Relaxed structures from a DFT study of these cases:
- bulk polar (Pca21) Hf0.5Zr0.5O2; ordered alloy, stress-free
- bulk fcc Rh; stress-free
- a shorted capacitor of polar (Pca21) Hf0.5Zr0.5O2 (111) between Rh(111) electrodes; 6 cation planes thick, ordered alloy, fcc Rh strained to fit the film, abrupt single-domain model

They can include metastable forms, forms that only their symmetry keeps from distorting, and reference structures, such as a clean host or a free molecule. Many lattices were held, and may come from another functional. Learned potentials proposed many of the starting structures, and made any amorphous part.

A periodic stack of film and electrode (12 Hf, 2 N, 48 O, 35 Rh and 12 Zr atoms), relaxed in r2SCAN+rVV10 with its third lattice vector free:
109
Lattice="-3.4862 6.227 0 -7.2698 0 0 0.8055 -0.711 29.1652" pbc="T T T"
Hf -8.942 3.242 0.163
O -3.501 2.015 0.486
O -9.023 5.387 0.93
O -6.935 2.963 0.966
O -0.632 0.409 1.71
O -4.586 3.771 1.922
O -3.319 0.011 2.069
O -1.855 3.214 2.265
O -5.467 1.182 2.767
Hf -3.55 2.057 2.752
Zr -7.278 2.107 2.894
Zr -8.666 5.287 2.999
Hf -5.159 5.358 3.081
O -6.929 4.125 3.502
O -1.757 1.219 3.808
O -3.218 5.121 3.877
O -4.101 2.551 4.632
O -8.063 5.864 4.955
O -6.824 2.13 5.063
O -5.343 5.339 5.213
O -8.957 3.314 5.663
Hf -7.01 4.156 5.732
Zr -3.499 4.227 5.837
Zr -1.403 1.18 5.923
Hf -5.158 1.263 6.028
O -6.934 0.014 6.444
O -3.213 1.038 6.831
O -5.226 3.342 6.758
O -7.587 4.659 7.604
O -8.059 1.77 7.884
O -3.036 4.242 8.002
O -5.345 1.232 8.157
O -5.175 5.435 8.594
Hf -7.017 0.05 8.673
Zr -3.508 0.114 8.79
Zr -4.882 3.305 8.869
Hf -8.645 3.383 8.981
O -3.147 2.13 9.396
O -8.729 5.46 9.723
O -6.692 3.177 9.793
O -0.347 0.584 10.528
O -4.245 3.917 10.801
O -3.041 0.107 10.939
O -8.824 3.355 11.112
O -5.176 1.331 11.488
Hf -3.24 2.157 11.596
Zr -6.968 2.238 11.716
Zr -8.366 5.395 11.845
Hf -4.857 5.495 11.922
O -6.573 4.248 12.388
O -1.469 1.359 12.647
O -2.927 5.41 12.746
O -3.903 2.799 13.385
O -4.14 -0.057 13.668
O -6.486 2.208 13.907
O -8.605 3.679 14.128
O -5.029 5.493 14.099
Hf -6.718 4.337 14.572
Zr -3.197 4.31 14.638
Zr -1.001 1.333 14.669
Hf -4.798 1.378 14.893
O -6.623 0.11 15.398
O -2.812 1.775 15.482
O -4.917 3.444 15.624
N -7.376 5.538 16.331
N -7.821 2.709 16.447
Rh 0.203 -0.214 17.504
Rh -1.905 1.653 17.454
Rh -8.48 4.289 17.467
Rh -4.475 0.704 17.645
Rh -4.014 3.425 17.616
Rh -5.891 5.274 17.606
Rh -6.43 2.438 17.691
Rh -2.342 3.151 19.75
Rh -5.53 -0.448 19.793
Rh -2.867 0.471 19.811
Rh -7.572 1.342 19.759
Rh -4.897 2.218 19.824
Rh -6.936 4.012 19.841
Rh -4.324 4.918 19.754
Rh -1.302 0.183 21.924
Rh -8.014 2.841 21.944
Rh -5.98 1.067 21.964
Rh -3.342 1.948 21.974
Rh -5.389 3.745 21.977
Rh -2.771 4.621 21.968
Rh -7.432 5.504 21.955
Rh -4.417 0.788 24.059
Rh -1.785 1.679 24.138
Rh -6.491 2.525 24.116
Rh -3.836 3.462 24.137
Rh -8.511 4.345 24.144
Rh -5.879 5.218 24.124
Rh 0.217 -0.136 24.157
Rh -2.878 0.504 26.214
Rh -4.878 2.282 26.204
Rh -6.944 4.037 26.197
Rh -5.421 -0.335 26.298
Rh -7.534 1.332 26.277
Rh -2.332 3.163 26.321
Rh -4.386 4.901 26.359
O -7.003 3.757 28.145
O -0.276 0.913 28.299
O -4.822 0.373 28.39
O -2.479 3.491 28.404
O -4.657 4.633 28.728
Hf -2.724 5.491 29.02
Zr -4.39 2.477 29.07
Zr -6.537 5.507 29.123

A periodic stack of film and electrode (12 Hf, 2 N, 48 O, 35 Rh and 12 Zr atoms), relaxed in r2SCAN+rVV10 with its third lattice vector free:
109
Lattice="-3.4862 6.227 0 -7.2698 0 0 -0.4331 -3.0818 29.4048" pbc="T T T"
Hf -8.982 3.251 0.085
O -3.449 1.982 0.496
O -7.027 2.986 0.921
O -9.017 5.341 0.903
O -0.588 0.384 1.721
O -4.645 3.668 2.022
O -3.369 0.022 2.149
O -9.163 3.211 2.248
O -5.5 1.166 2.795
Hf -3.544 2.029 2.768
Zr -7.291 2.121 2.856
Zr -8.7 5.275 2.976
Hf -5.182 5.347 3.045
O -6.974 4.119 3.511
O -1.726 1.219 3.807
O -3.245 5.079 3.888
O -4.081 2.489 4.677
O -4.639 -0.405 4.991
O -6.838 2.13 5.085
O -5.376 5.327 5.187
O -8.979 3.287 5.72
Hf -7.033 4.147 5.722
Zr -3.517 4.217 5.817
Zr -1.423 1.167 5.904
Hf -5.176 1.247 6.019
O -6.982 0.004 6.464
O -5.232 3.347 6.767
O -3.227 0.986 6.851
O -7.585 4.621 7.632
O -8.105 1.731 7.926
O -3.053 4.238 8.025
O -5.371 1.22 8.156
O -1.708 -0.813 8.645
Hf -7.039 0.035 8.667
Zr -3.517 0.104 8.776
Zr -4.908 3.294 8.861
Hf -8.66 3.369 8.967
O -3.187 2.12 9.417
O -5.249 -0.764 9.731
O -6.711 3.12 9.815
O -7.611 0.526 10.58
O -4.289 3.892 10.828
O -3.049 0.1 10.978
O -8.842 3.345 11.121
O -5.194 1.294 11.602
Hf -3.252 2.155 11.594
Zr -7.022 2.201 11.714
Zr -4.894 -0.827 11.819
Hf -1.367 -0.754 11.953
O -6.622 4.222 12.404
O -8.781 1.357 12.699
O -6.689 -0.914 12.793
O -3.923 2.802 13.385
O -4.196 -0.215 13.786
O -6.609 2.195 13.882
O -1.549 -0.724 14.14
O -8.63 3.52 14.536
Hf -6.732 4.264 14.538
Zr -10.52 4.278 14.729
Zr -8.348 1.287 14.78
Hf -4.897 1.376 14.765
O -6.54 0.132 15.35
O -2.98 1.655 15.46
O -5.068 3.397 15.504
Rh -3.887 -1.266 17.441
Rh -5.946 0.492 17.356
Rh -1.252 -0.363 17.52
Rh -3.24 1.423 17.458
Rh -7.935 2.333 17.491
Rh -5.333 3.231 17.497
Rh -9.952 4.105 17.541
Rh -2.35 -1.536 19.628
Rh -4.379 0.26 19.566
Rh -9.012 1.132 19.641
Rh -6.384 2.011 19.595
Rh -3.776 2.902 19.613
Rh -6.981 -0.643 19.662
Rh -8.413 3.815 19.676
Rh -0.802 -1.811 21.773
Rh -5.425 -0.939 21.784
Rh -2.816 -0.036 21.822
Rh -7.454 0.851 21.81
Rh -4.853 1.734 21.756
Rh -9.497 2.615 21.787
Rh -6.867 3.539 21.82
Rh -6.482 -2.076 23.89
Rh -5.877 0.567 23.93
Rh -7.939 2.36 23.937
Rh -5.296 3.229 23.94
Rh -3.836 -1.202 24.02
Rh -8.538 -0.307 23.994
Rh -3.262 1.467 23.971
Rh -3.667 3.004 26.042
Rh -5.019 -2.354 26.132
Rh -6.988 -0.634 26.072
Rh -4.241 0.36 26.221
Rh -8.986 1.199 26.208
Rh -6.35 2.132 26.167
Rh -2.193 -1.441 26.437
N -5.918 0.521 27.118
N -3.525 -2.615 27.228
O -8.457 1.43 28.152
O -1.513 -1.476 28.426
O -6.052 -1.93 28.717
O -3.813 1.145 28.66
Hf -3.98 3.128 29.245
Zr -5.612 0.098 29.394
O -5.959 2.207 29.358
Zr -7.783 3.109 29.353
